formula; system; method; remark; quadrupole coupling C_Q of ¹¹⁵In [MHz]
amorphous InGaZnO4; "In atom (bonded to 5 O and 1 H; to 6 O without the defect; 2.14 Å from the defect) at an O vacancy holding two H (charge 0; as two H on metals; the missing O was bonded to 3 In and 1 Zn; nearest metals In at 2.1 Å, In at 2.3 Å, Zn at 2.3 Å, In at 2.4 Å and Zn at 2.9 Å)"; HSE06 on r2SCAN geometries; "such values missed their lab check, which had only other elements; a learned potential made the glass; includes a lasting rearrangement of the glass"; 203